Within HSE06-D3(BJ)//r2SCAN+rVV10, Mo(CO)6 adsorbed on a full inhibitor layer of octylphosphonic acid (bound by OctPO3H2 + OH* → PC8H18O3* + H2O; 4.1 per nm²) on amorphous SiO₂ with 4.1×10¹⁴ OH/cm² (1.45 nm² cell) (remark: not checked against measurements; one patch of a glass that a learned potential made; the slab has a lower form) is found to have a molecular adsorption energy (negative if bound) of -0.52 eV. Within transition-state theory on rev-vdW-DF2//r2SCAN+rVV10, the reaction 2 PC8H18O3* → PC8H18O2* + PC8H17O3* + HO* at a full inhibitor layer of octylphosphonic acid (bound by OctPO3H2 → PC8H18O3* + ½ H2; 5.4 per nm²) on clean (111) surface of copper (1.48 nm² cell) (remark: r2SCAN+rVV10 missed its lab check on layers' densities and losses; a lower path may exist; other bonds change too; with estimated vibrations) is found to have an Arrhenius activation energy of the forward reaction at 250 °C of 2.57 eV, a decadic logarithm of the rate constant for the forward step in s⁻¹ at 250 °C of -11.3 and a log10 of the gross forward rate per site in s⁻¹ at 250 °C, not corrected for the reverse reaction of -11.3. Within transition-state theory on optB88-vdW//r2SCAN+rVV10, the reaction Ru(CO)3(tmm·H)* + H2 → Ru(CO)2(tmm·H)(H2)* + CO on Si(100)-(2×1), with one H on each dimer atom, carrying the product of Si-H* + Ru(tmm)(CO)3 → Si-Ru(CO)3(tmm·H)* (1.18 nm² cell, gas at 10 Pa) (remark: not checked against measurements; from a constrained structure, not a true saddle; the precursor's own reaction is doubtful; with estimated vibrations) is found to have a log10 of the net rate per site in s⁻¹ at 150 °C, ignoring competing reactions of -12.2, a log10 of the net rate per site in s⁻¹ at 250 °C, ignoring competing reactions of -9.2, a log10 of the net rate per site in s⁻¹ at 350 °C, ignoring competing reactions of -7.2 and a log10 of the net rate per site in s⁻¹ at 450 °C, ignoring competing reactions of -5.7. The reaction Mo(CO)2(NO)* + H2 → Mo(CO)(NO)(H2)* + CO (with further changes of bonds, with the co-reactant's H-H bond parted) on hydroxylated monoclinic ZrO2(-111), with 4.5 bridging OH per nm², carrying the product of O-H* + Mo(MeCp)(CO)2(NO) → O-Mo(CO)2(NO)* + MeCpH (1.33 nm² cell, gas at 10 Pa) was studied in transition-state theory on ωB97M-V//r2SCAN+rVV10 (remark: not checked against measurements; the reference surface relaxed to a lower form), where its Arrhenius activation energy of the reaction from the adsorbed state at 250 °C equals 0.70 eV, its decadic logarithm of the rate coefficient in s⁻¹ for reaction out of the adsorbed state at 250 °C equals 3.3, its log10 of the reverse rate constant in s⁻¹ at 250 °C equals 12.2 and its log10 of the reactive uptake coefficient at 250 °C equals -8.8. The reaction O-H* + Si(nPr)(OMe)3 → O-Si(nPr)(OMe)2* + MeOH (Si(nPr)(OMe)3 = trimethoxy(propyl)silane) on OH/NH-covered β-Si₃N₄(0001), with 6.0 OH nm⁻² and 6.0 NH nm⁻² (1.50 nm² cell) was studied in ωB97M-V//r2SCAN+rVV10 (remark: not checked against measurements; the slab has a lower form), where its reaction energy to the adsorbed products, relative to the separated reactants equals -0.91 eV, its overall reaction energy, separated reactants to separated products equals -0.82 eV and its desorption energy E_des of the gas-phase product equals 0.10 eV. Within transition-state theory on r2SCAN+rVV10, the reaction C2H3O2* → C2H3O* + O* at a full inhibitor layer of acetic acid (bound by AcOH + OH* → C2H3O2* + H2O; 3.8 per nm²) on disordered RuO₂ layer on Ru(0001), with 3.8 OH per nm² (a model of ruthenium's native oxide) (1.57 nm² cell) (remark: this method missed its lab check on layers' densities and losses; a lower path may exist; faster ways of decomposing weren't searched; its electronic state is in doubt; one patch of a glass that a learned potential made; the loss may only thin the layer; the product can fall back, so it assumes a further step that takes 1 s; the products may lie far above their lowest places; with estimated vibrations) is found to have a log10 of the net rate per site in s⁻¹ at 150 °C, ignoring competing reactions of -19.2, a log10 of the net rate per site in s⁻¹ at 250 °C, ignoring competing reactions of -15.5, a log10 of the net rate per site in s⁻¹ at 350 °C, ignoring competing reactions of -13.0 and a log10 of the net rate per site in s⁻¹ at 450 °C, ignoring competing reactions of -11.2. The reaction [C2H5S]* + Hf(NMe2)4 → NMe2* + [C2H5S]Hf(NMe2)3 (Hf(NMe2)4 = tetrakis(dimethylamido)hafnium) at a full inhibitor layer of diethyl disulfide (bound by Et2S2 → 2 C2H5S*; 2.7 per nm²) on clean (110) surface of tungsten (1.48 nm² cell) was studied in r2SCAN+rVV10, where its atoms-in-molecules (AIM) charge of the reacting W atom at the transition state equals 0.21 e, its atoms-in-molecules (AIM) charge of the reacting S atom at the transition state equals -0.57 e, its atoms-in-molecules (AIM) charge of the reacting Hf atom at the transition state equals 2.42 e and its atoms-in-molecules (AIM) charge of the reacting N atom at the transition state equals -1.18 e. Within transition-state theory on r2SCAN+rVV10, bis(cyclopentadienyl)dimethylhafnium adsorbed on a full inhibitor layer of bis(dimethylamino)dimethylsilane (bound by SiMe2(NMe2)2 → SiC6H17N2* + ½ H2; 1.9 per nm²) on bare Ru(0001) (1.57 nm² cell, gas at 10 Pa) (remark: not checked against measurements; with estimated vibrations) is found to have a log10 of the equilibrium fractional coverage of the molecular (non-dissociated) precursor state at 250 °C, ignoring its reactions of -8.2. The reaction O-H* + GaCl3 → O-GaCl2* + HCl at a full inhibitor layer of aniline (bound by aniline + OH* → C6H6N* + H2O; 4.5 per nm²) on amorphous Al₂O₃ with 7.2×10¹⁴ OH/cm² (1.11 nm² cell, gas at 10 Pa) was studied in transition-state theory on rev-vdW-DF2//r2SCAN+rVV10 (remark: not checked against measurements; from a constrained structure, not a true saddle; one patch of a glass that a learned potential made; the slab has a lower form; the top may be a constrained point on the way into the layer; with estimated vibrations), where its log10 of the net rate per site in s⁻¹ at 150 °C, ignoring competing reactions equals -16.4, its log10 of the net rate per site in s⁻¹ at 250 °C, ignoring competing reactions equals -13.7 and its log10 of the net rate per site in s⁻¹ at 350 °C, ignoring competing reactions equals -11.9. H2O adsorbed on a full inhibitor layer of acetic acid (bound by AcOH + OH* → C2H3O2* + H2O; 4.1 per nm²) on amorphous MoO₃ with 4.1 OH/nm² (model of the native oxide on Mo) (1.46 nm² cell, gas at 10 Pa) was studied in transition-state theory on HSE06-D3(BJ)//r2SCAN+rVV10 (remark: r2SCAN+rVV10 missed its lab check on layers' densities and losses; one patch of a glass that a learned potential made), where its log10 of the equilibrium fractional coverage of the molecular (non-dissociated) precursor state at 250 °C, ignoring its reactions equals -7.7. The reaction C6H15OSi* + H2O → C6H16OSi + OH* at a full inhibitor layer of butyl(dimethylamino)dimethylsilane (bound by SiMe2(nBu)(NMe2) + H* → SiC6H15* + C2H7N; 2.5 per nm²) on amorphous HfO₂ with 6.7×10¹⁴ OH/cm² (1.19 nm² cell, gas at 10 Pa) was studied in transition-state theory on HSE06-D3(BJ)//r2SCAN+rVV10 (remark: r2SCAN+rVV10 missed its lab check on layers' densities and losses; crowded by its periodic images; one patch of a glass that a learned potential made; other bonds change too), where its log10 of the reverse rate constant in s⁻¹ at 250 °C equals 11.6. Within optB88-vdW//r2SCAN+rVV10, the reaction Ru(tmm)(CO)3 → Ru(tmm)(CO)2* + CO* (Ru(tmm)(CO)3 = tricarbonyl(trimethylenemethane)ruthenium) at a full inhibitor layer of butanal (bound by butanal → C4H7O* + ½ H2; 6.1 per nm²), less one molecule per cell, on clean (0001) surface of cobalt (1.47 nm² cell) (remark: not checked against measurements; from a constrained structure, not a true saddle; the inhibitors move aside, over an unknown barrier; the reference layer relaxed to a lower form; the top may be a constrained point on the way into the layer) is found to have an ETS − E(separated reactants) of 2.14 eV and a TS energy on the inhibited surface relative to that on the uninhibited surface, each at its best site of 4.36 eV.